Computed values

Formula & Space group & System & Theory & Remark & Result \\
\hline
cubic Ag & No. 225 & self-supporting film (orientation (111), thickness 1.19 nm), 5 layers of atoms, upper face decorated with ordered nitrogen adatoms (6.9 nm⁻²), J ∥ [10-1], T = 300 K & r²SCAN & not checked against measurements; magnetic here, unlike the bulk, perhaps spuriously; functionals differ widely on its moments; the adsorbed layer is unstable against desorbing as molecules & ballistic conductance per unit width 8.23 G₀/nm; specific ballistic conductance Gb/A 0.538 ×10¹⁵ S/m²; Sharvin conductance per unit area relative to the bulk value 0.593; σ/σ_bulk (same constant τ) 0.387; majority-spin fraction of the ballistic conductance 49 %; ballistic conductance normalized to the clean-film value in the same crystallographic direction 0.584 \\
tetragonal NbP & No. 109 & self-supporting film (orientation (100), thickness 1.84 nm), 11-layer slab at 300 K, current in the [010] direction & PBEsol + non-self-consistent spin-orbit coupling on rescaled r2SCAN geometries & not checked against measurements; functionals differ widely on its moments; very sensitive to the Fermi level & conductance per unit width in the ballistic limit (Fermi energy shifted by -0.2 eV) 7.71 G₀/nm; conductance per unit width in the ballistic limit (Fermi energy shifted by -0.1 eV) 6.32 G₀/nm; conductance per unit width in the ballistic limit (Fermi energy shifted by +0.1 eV) 4.83 G₀/nm; conductance per unit width in the ballistic limit (Fermi energy shifted by +0.2 eV) 4.86 G₀/nm \\
PtAl2 & Fm-3m & free-standing 1.46 nm thick (110) film, 7 atomic layers, 300 K, current along [1-10] & PBEsol on rescaled r2SCAN geometries & not checked against measurements & ballistic conductance per unit width 13.2 G₀/nm; specific ballistic conductance Gb/A 0.702 ×10¹⁵ S/m²; Sharvin conductance per unit area relative to the bulk value 0.789; σ/σ_bulk (same constant τ) 0.603 \\
cubic CTa & No. 225 & self-supporting film (orientation (100), thickness 0.89 nm), 4-layer slab at 300 K, current in the [001] direction & RPBE on rescaled r2SCAN geometries & not checked against measurements & conductance per unit width in the ballistic limit (Fermi energy shifted by -0.2 eV) 9.73 G₀/nm; conductance per unit width in the ballistic limit (Fermi energy shifted by -0.1 eV) 10.0 G₀/nm; conductance per unit width in the ballistic limit (Fermi energy shifted by +0.1 eV) 10.6 G₀/nm; conductance per unit width in the ballistic limit (Fermi energy shifted by +0.2 eV) 10.9 G₀/nm \\
tetragonal Al3Os2 & No. 139 & self-supporting film (orientation (110), thickness 0.88 nm), 4-layer slab at 300 K, current in the [1-10] direction & RPBE on rescaled r2SCAN geometries & not checked against measurements & conductance per unit width in the ballistic limit (Fermi energy shifted by -0.2 eV) 7.06 G₀/nm; conductance per unit width in the ballistic limit (Fermi energy shifted by -0.1 eV) 8.44 G₀/nm; conductance per unit width in the ballistic limit (Fermi energy shifted by +0.1 eV) 5.67 G₀/nm; conductance per unit width in the ballistic limit (Fermi energy shifted by +0.2 eV) 4.81 G₀/nm \\
hexagonal Al3Ir & No. 194 & self-supporting film (orientation (11-20), thickness 0.85 nm), 4-layer slab at 300 K, current in the [1-100] direction & RPBE on rescaled r2SCAN geometries & not checked against measurements & ballistic conductance per unit width 4.42 G₀/nm; specific ballistic conductance Gb/A 0.397 ×10¹⁵ S/m²; Sharvin conductance per unit area relative to the bulk value 1.56; σ/σ_bulk (same constant τ) 1.44 \\
Au & Fm-3m & free-standing 1.19 nm thick (111) film, 5 atomic layers, with 6.8 Cl atoms/nm² adsorbed in an ordered layer on the top face, 300 K, current along [10-1] & r²SCAN & not checked against measurements; the adsorbed atoms are so close that they probably repel and overlap & ballistic conductance per unit width 10.5 G₀/nm; specific ballistic conductance Gb/A 0.685 ×10¹⁵ S/m²; Sharvin conductance per unit area relative to the bulk value 0.759; σ/σ_bulk (same constant τ) 0.535; ballistic conductance normalized to the clean-film value in the same crystallographic direction 0.735 \\
cubic Ni & No. 225 & self-supporting film (orientation (111), thickness 1.2 nm), 6-layer slab at 300 K, current in the [1-21] direction & r2SCAN on rescaled PBEsol geometries & not checked against measurements & conductance per unit width in the ballistic limit (Fermi energy shifted by -0.2 eV) 21.3 G₀/nm; conductance per unit width in the ballistic limit (Fermi energy shifted by -0.1 eV) 21.6 G₀/nm; conductance per unit width in the ballistic limit (Fermi energy shifted by +0.1 eV) 22.5 G₀/nm; conductance per unit width in the ballistic limit (Fermi energy shifted by +0.2 eV) 23.6 G₀/nm \\
cubic NTi & No. 225 & self-supporting film (orientation (100), thickness 1.06 nm), 5 layers of atoms, upper face decorated with ordered nitrogen adatoms (5.6 nm⁻²), J ∥ [011], T = 300 K & RPBE on rescaled r2SCAN geometries & not checked against measurements & conductance per unit width in the ballistic limit (Fermi energy shifted by -0.2 eV) 13.1 G₀/nm; conductance per unit width in the ballistic limit (Fermi energy shifted by -0.1 eV) 14.0 G₀/nm; conductance per unit width in the ballistic limit (Fermi energy shifted by +0.1 eV) 14.9 G₀/nm; conductance per unit width in the ballistic limit (Fermi energy shifted by +0.2 eV) 15.1 G₀/nm \\
tetragonal MoSi2 & No. 139 & self-supporting film (orientation (101), thickness 0.59 nm), conduction along [1-1-1] at 300 K, slab of 6 atomic layers cleaved to leave Si 0.99 Å above the underlying Mo plane on each face, ordered array of 7.4 N adatoms per nm² on the upper face & r²SCAN & not checked against measurements; partly reconstructed from the ideal cut; magnetic here, unlike the bulk, perhaps spuriously; functionals differ widely on its moments & ballistic conductance per unit width 3.22 G₀/nm; specific ballistic conductance Gb/A 0.420 ×10¹⁵ S/m²; Sharvin conductance per unit area relative to the bulk value 3.11; σ/σ_bulk (same constant τ) 1.73; majority-spin fraction of the ballistic conductance 50 %; ballistic conductance normalized to the clean-film value in the same crystallographic direction 0.695 \\
CuAl2 & I4/mcm & free-standing 0.75 nm thick (101) film, 12 atomic layers, both faces Al-terminated and cut 0.34 Å above the next Cu layer, with 4.3 N atoms/nm² adsorbed in an ordered layer on the top face, 300 K, current along [010] & r²SCAN & not checked against measurements; partly reconstructed from the ideal cut & ballistic conductance per unit width 4.18 G₀/nm; specific ballistic conductance Gb/A 0.433 ×10¹⁵ S/m²; Sharvin conductance per unit area relative to the bulk value 0.466; σ/σ_bulk (same constant τ) 0.295; ballistic conductance normalized to the clean-film value in the same crystallographic direction 0.644 \\
tetragonal Al3Ru2 & No. 139 & self-supporting film (orientation (110), thickness 0.87 nm), 4-layer slab at 300 K, current in the [1-1-1] direction & PBEsol on rescaled r2SCAN geometries & not checked against measurements & ballistic conductance per unit width 5.16 G₀/nm; specific ballistic conductance Gb/A 0.460 ×10¹⁵ S/m²; Sharvin conductance per unit area relative to the bulk value 1.39; σ/σ_bulk (same constant τ) 1.10 \\
orthorhombic Si2Zr & No. 63 & self-supporting film (orientation (010), thickness 2.48 nm), 16 atomic planes, Si termination top and bottom, bulk-truncated d12(Si–Zr) = 2.14 Å, 300 K, I ∥ [001] & RPBE on rescaled r2SCAN geometries & not checked against measurements & conductance per unit width in the ballistic limit (Fermi energy shifted by -0.2 eV) 15.6 G₀/nm; conductance per unit width in the ballistic limit (Fermi energy shifted by -0.1 eV) 15.3 G₀/nm; conductance per unit width in the ballistic limit (Fermi energy shifted by +0.1 eV) 13.5 G₀/nm; conductance per unit width in the ballistic limit (Fermi energy shifted by +0.2 eV) 13.2 G₀/nm \\
hexagonal NbSi2 & No. 180 & self-supporting film (orientation (0001), thickness 2.2 nm), 10-layer slab at 300 K, current in the [10-10] direction & PBEsol + non-self-consistent spin-orbit coupling on rescaled r2SCAN geometries & not checked against measurements & ballistic conductance per unit width 9.74 G₀/nm; specific ballistic conductance Gb/A 0.345 ×10¹⁵ S/m²; Sharvin conductance per unit area relative to the bulk value 0.988; σ/σ_bulk (same constant τ) 0.681 \\
orthorhombic NiSi & No. 62 & self-supporting film (orientation (100), thickness 1.28 nm), conduction along [001] at 300 K, slab of 20 atomic layers cleaved to leave Si 0.87 Å above the underlying Ni plane on each face, ordered array of 5.4 Cl adatoms per nm² on the upper face & PBEsol on rescaled r2SCAN geometries & not checked against measurements & ballistic conductance per unit width 4.60 G₀/nm; specific ballistic conductance Gb/A 0.279 ×10¹⁵ S/m²; Sharvin conductance per unit area relative to the bulk value 0.546; σ/σ_bulk (same constant τ) 0.279; ballistic conductance normalized to the clean-film value in the same crystallographic direction 0.723 \\
cubic Co & No. 225 & self-supporting film (orientation (100), thickness 2.94 nm), 17-layer slab at 300 K, current in the [001] direction & PBEsol & not checked against measurements; a lower magnetic state may have been missed & conductance per unit width in the ballistic limit (Fermi energy shifted by -0.2 eV) 54.9 G₀/nm; conductance per unit width in the ballistic limit (Fermi energy shifted by -0.1 eV) 56.8 G₀/nm; conductance per unit width in the ballistic limit (Fermi energy shifted by +0.1 eV) 58.4 G₀/nm; conductance per unit width in the ballistic limit (Fermi energy shifted by +0.2 eV) 57.4 G₀/nm \\
trigonal NTa2 & No. 164 & self-supporting film (orientation (10-10), thickness 1.24 nm), 14-layer slab, Ta-terminated on both sides, outermost Ta–Ta interlayer spacing 0.89 Å before relaxation, transport along [0001] at 300 K & RPBE on rescaled r2SCAN geometries & not checked against measurements; functionals differ widely on its moments & conductance per unit width in the ballistic limit (Fermi energy shifted by -0.2 eV) 9.56 G₀/nm; conductance per unit width in the ballistic limit (Fermi energy shifted by -0.1 eV) 10.3 G₀/nm; conductance per unit width in the ballistic limit (Fermi energy shifted by +0.1 eV) 10.9 G₀/nm; conductance per unit width in the ballistic limit (Fermi energy shifted by +0.2 eV) 9.94 G₀/nm \\
trigonal Al3Cu2 & No. 164 & self-supporting film (orientation (11-20), thickness 0.61 nm), 3-layer slab at 300 K, current in the [1-100] direction & PBEsol on rescaled r2SCAN geometries & not checked against measurements & conductance per unit width in the ballistic limit (Fermi energy shifted by -0.2 eV) 6.37 G₀/nm; conductance per unit width in the ballistic limit (Fermi energy shifted by -0.1 eV) 6.48 G₀/nm; conductance per unit width in the ballistic limit (Fermi energy shifted by +0.1 eV) 5.65 G₀/nm; conductance per unit width in the ballistic limit (Fermi energy shifted by +0.2 eV) 5.92 G₀/nm \\
HfN & Fm-3m & free-standing 1.75 nm thick (110) film, 11 atomic layers, 300 K, current along [1-10] & r²SCAN & not checked against measurements; magnetic here, unlike the bulk, perhaps spuriously & conductance per unit width in the ballistic limit (Fermi energy shifted by -0.2 eV) 18.6 G₀/nm; conductance per unit width in the ballistic limit (Fermi energy shifted by -0.1 eV) 18.6 G₀/nm; conductance per unit width in the ballistic limit (Fermi energy shifted by +0.1 eV) 19.8 G₀/nm; conductance per unit width in the ballistic limit (Fermi energy shifted by +0.2 eV) 19.4 G₀/nm \\
cubic Rh & No. 225 & self-supporting film (orientation (111), thickness 3.95 nm), 18-layer slab at 300 K, current in the [1-21] direction & RPBE on rescaled r2SCAN geometries & not checked against measurements; functionals differ widely on its moments & conductance per unit width in the ballistic limit (Fermi energy shifted by -0.2 eV) 94.6 G₀/nm; conductance per unit width in the ballistic limit (Fermi energy shifted by -0.1 eV) 92.3 G₀/nm; conductance per unit width in the ballistic limit (Fermi energy shifted by +0.1 eV) 91.3 G₀/nm; conductance per unit width in the ballistic limit (Fermi energy shifted by +0.2 eV) 91.2 G₀/nm \\
tetragonal Pt2Si & No. 139 & self-supporting film (orientation (112), thickness 1.43 nm), 7-layer slab at 300 K, current in the [11-1] direction & PBEsol on rescaled r2SCAN geometries & not checked against measurements & conductance per unit width in the ballistic limit (Fermi energy shifted by -0.2 eV) 9.91 G₀/nm; conductance per unit width in the ballistic limit (Fermi energy shifted by -0.1 eV) 10.1 G₀/nm; conductance per unit width in the ballistic limit (Fermi energy shifted by +0.1 eV) 11.7 G₀/nm; conductance per unit width in the ballistic limit (Fermi energy shifted by +0.2 eV) 12.5 G₀/nm \\
tetragonal Si2W & No. 139 & self-supporting film (orientation (110), thickness 1.14 nm), 5 layers of atoms, upper face decorated with ordered hydrogen adatoms (5.6 nm⁻²), J ∥ [1-10], T = 300 K & RPBE on rescaled r2SCAN geometries & not checked against measurements & conductance per unit width in the ballistic limit (Fermi energy shifted by -0.2 eV) 7.30 G₀/nm; conductance per unit width in the ballistic limit (Fermi energy shifted by -0.1 eV) 6.55 G₀/nm; conductance per unit width in the ballistic limit (Fermi energy shifted by +0.1 eV) 6.33 G₀/nm; conductance per unit width in the ballistic limit (Fermi energy shifted by +0.2 eV) 6.07 G₀/nm \\
tetragonal NW2 & No. 141 & self-supporting film (orientation (001), thickness 1.18 nm), 18 atomic planes thick, symmetric W-terminated slab cut 0.14 Å above the nearest underlying N layer, at 300 K, I ∥ the poorer-conducting in-plane <100> axis & PBEsol + non-self-consistent spin-orbit coupling on rescaled r2SCAN geometries & not checked against measurements & ballistic conductance per unit width 7.97 G₀/nm; specific ballistic conductance Gb/A 0.526 ×10¹⁵ S/m²; Sharvin conductance per unit area relative to the bulk value 0.591; σ/σ_bulk (same constant τ) 0.382 \\
cubic AlMo3 & No. 223 & self-supporting film (orientation (110), thickness 0.61 nm), 7 atomic planes, Mo termination top and bottom, bulk-truncated d12(Mo–Al) = 0.87 Å, 300 K, I ∥ [001] & PBEsol on rescaled r2SCAN geometries & not checked against measurements; functionals differ widely on its moments & conductance per unit width in the ballistic limit (Fermi energy shifted by -0.2 eV) 5.60 G₀/nm; conductance per unit width in the ballistic limit (Fermi energy shifted by -0.1 eV) 6.39 G₀/nm; conductance per unit width in the ballistic limit (Fermi energy shifted by +0.1 eV) 8.50 G₀/nm; conductance per unit width in the ballistic limit (Fermi energy shifted by +0.2 eV) 7.24 G₀/nm \\
cubic NTa & No. 225 & self-supporting film (orientation (110), thickness 1.87 nm), 12-layer slab at 300 K, current in the [001] direction & r²SCAN & not checked against measurements; magnetic here, unlike the bulk, perhaps spuriously & conductance per unit width in the ballistic limit (Fermi energy shifted by -0.2 eV) 16.9 G₀/nm; conductance per unit width in the ballistic limit (Fermi energy shifted by -0.1 eV) 15.8 G₀/nm; conductance per unit width in the ballistic limit (Fermi energy shifted by +0.1 eV) 14.4 G₀/nm; conductance per unit width in the ballistic limit (Fermi energy shifted by +0.2 eV) 13.5 G₀/nm \\
cubic CoSi & No. 198 & self-supporting film (orientation (110), thickness 0.62 nm), 12 layers, Si on both surfaces, cut plane 0.58 Å above the next Co/Si layer, 3.7 N per nm² as an ordered adlayer on the top surface, 300 K, current in the [001] direction & RPBE on rescaled r2SCAN geometries & not checked against measurements; functionals differ widely on its moments & ballistic conductance per unit width 1.88 G₀/nm; specific ballistic conductance Gb/A 0.231 ×10¹⁵ S/m²; Sharvin conductance per unit area relative to the bulk value 3.06; σ/σ_bulk (same constant τ) 2.69; majority-spin fraction of the ballistic conductance 49 %; ballistic conductance normalized to the clean-film value in the same crystallographic direction 0.647 \\
tetragonal SiTa2 & No. 140 & self-supporting film (orientation (101), thickness 0.39 nm), 6 atomic planes, Ta termination top and bottom, bulk-truncated d12(Ta–Si) = 0.34 Å, 300 K, I ∥ [010] & PBEsol + non-self-consistent spin-orbit coupling on rescaled r2SCAN geometries & not checked against measurements & conductance per unit width in the ballistic limit (Fermi energy shifted by -0.2 eV) 4.09 G₀/nm; conductance per unit width in the ballistic limit (Fermi energy shifted by -0.1 eV) 3.74 G₀/nm; conductance per unit width in the ballistic limit (Fermi energy shifted by +0.1 eV) 3.32 G₀/nm; conductance per unit width in the ballistic limit (Fermi energy shifted by +0.2 eV) 2.80 G₀/nm \\
WC & P-6m2 & free-standing 1.28 nm thick (0001) film, 9 atomic layers, both faces W-terminated, with 6.8 F atoms/nm² adsorbed in an ordered layer on the top face, 300 K, current along [1-100] & RPBE on rescaled r2SCAN geometries & not checked against measurements & conductance per unit width in the ballistic limit (Fermi energy shifted by -0.2 eV) 5.72 G₀/nm; conductance per unit width in the ballistic limit (Fermi energy shifted by -0.1 eV) 5.62 G₀/nm; conductance per unit width in the ballistic limit (Fermi energy shifted by +0.1 eV) 6.31 G₀/nm; conductance per unit width in the ballistic limit (Fermi energy shifted by +0.2 eV) 6.50 G₀/nm \\
orthorhombic AlCu3 & No. 59 & self-supporting film (orientation (001), thickness 0.45 nm), a shorter than b, 4 atomic layers, Al/Cu-terminated on both faces, cut 0.77 Å above the next Cu layer, 300 K, current along [100] & r²SCAN & not checked against measurements & ballistic conductance per unit width 6.63 G₀/nm; specific ballistic conductance Gb/A 1.15 ×10¹⁵ S/m²; Sharvin conductance per unit area relative to the bulk value 1.09; σ/σ_bulk (same constant τ) 0.983 \\
cubic Ir & No. 225 & self-supporting film (orientation (111), thickness 3.11 nm), 14 layers of atoms, upper face decorated with ordered nitrogen adatoms (7.8 nm⁻²), J ∥ [10-1], T = 300 K & r²SCAN & not checked against measurements; the adsorbed layer is unstable against desorbing as molecules & conductance per unit width in the ballistic limit (Fermi energy shifted by -0.2 eV) 59.0 G₀/nm; conductance per unit width in the ballistic limit (Fermi energy shifted by -0.1 eV) 59.9 G₀/nm; conductance per unit width in the ballistic limit (Fermi energy shifted by +0.1 eV) 57.9 G₀/nm; conductance per unit width in the ballistic limit (Fermi energy shifted by +0.2 eV) 56.7 G₀/nm \\
hexagonal Si2V & No. 180 & self-supporting film (orientation (0001), thickness 1.05 nm), 5-layer slab at 300 K, current in the [10-10] direction & PBEsol on rescaled r2SCAN geometries & not checked against measurements & ballistic conductance per unit width 5.69 G₀/nm; specific ballistic conductance Gb/A 0.419 ×10¹⁵ S/m²; Sharvin conductance per unit area relative to the bulk value 0.988; σ/σ_bulk (same constant τ) 1.03; majority-spin fraction of the ballistic conductance 46 % \\